## Ag2CaSrP2 (P-3m1)
r²SCAN results
D_calc: 5.084 g cm⁻³
mean nearest-neighbour (NN) spacing: 2.748 angstrom
cell parameter a: 4.364 angstrom
c: 8.026 angstrom
average bond length from P to its 3 closest atoms: 2.520 angstrom

## BaCaAg4 (Pmmm), 1 + 1 superlattice
r²SCAN results
D_calc: 6.299 g cm⁻³
mean nearest-neighbour (NN) spacing: 2.941 angstrom
cell parameter a: 4.056 angstrom
b lattice parameter: 4.786 angstrom
c: 8.269 angstrom
average bond length from Ba to its 12 closest atoms: 3.456 angstrom

## PbSrH2O2ClBr (P3m1), (2+2) SL
r²SCAN results
D_calc: 4.741 g cm⁻³
mean nearest-neighbour (NN) spacing: 1.824 angstrom
cell parameter a: 4.179 angstrom
c: 20.58 angstrom
average bond length from Sr to its 3 closest atoms: 2.493 angstrom
average bond length from Pb to its 3 closest atoms: 2.510 angstrom

## Mg2RuIrZn2 (Amm2), 1 + 1 superlattice
GGA-PBEsol results
D_calc: 9.006 g cm⁻³
mean nearest-neighbour (NN) spacing: 2.656 angstrom
cell parameter a: 4.312 angstrom
b lattice parameter: 2.995 angstrom
c: 13.50 angstrom
average bond length from Ir to its 12 closest atoms: 2.745 angstrom

## GaAlAg2O4 (R-3m), (1+1) SL
HSE results
D_calc: 6.776 g cm⁻³
mean nearest-neighbour (NN) spacing: 1.994 angstrom
cell parameter a: 2.942 angstrom
c: 36.92 angstrom
average bond length from Ga to its 6 closest atoms: 1.980 angstrom
average bond length from Al to its 6 closest atoms: 1.941 angstrom

## Ga4Au2ReFe (Pmm2), (1+1) SL
GGA-PBEsol results
D_calc: 12.40 g cm⁻³
mean nearest-neighbour (NN) spacing: 2.549 angstrom
cell parameter a: 2.781 angstrom
b lattice parameter: 6.561 angstrom
c: 6.717 angstrom
average bond length from Re to its 12 closest atoms: 2.719 angstrom

## Zr2Sn2S5Se2Te (P3m1), 4 + 4 superlattice
r²SCAN+D3(BJ) results
D_calc: 4.836 g cm⁻³
mean nearest-neighbour (NN) spacing: 2.624 angstrom
cell parameter a: 3.744 angstrom
c: 48.98 angstrom
average bond length from Sn to its 6 closest atoms: 2.655 angstrom
average bond length from Zr to its 6 closest atoms: 2.639 angstrom

## Sr4SeSTe2 (Pmm2)
HSE results
D_calc: 4.463 g cm⁻³
mean nearest-neighbour (NN) spacing: 3.128 angstrom
cell parameter a: 4.510 angstrom
b lattice parameter: 6.473 angstrom
c: 9.134 angstrom
average bond length from Sr to its 6 closest atoms: 3.221 angstrom